hybrid DFT (HSE06) gives Al3 Ga1 N4 (Pm) a magnetic moment per atom of 0.00 μB per atom.

r2SCAN+rVV10 gives silver phosphate (Ag₃PO₄) (P-43n) a magnetic moment per atom of 0.00 μB per atom.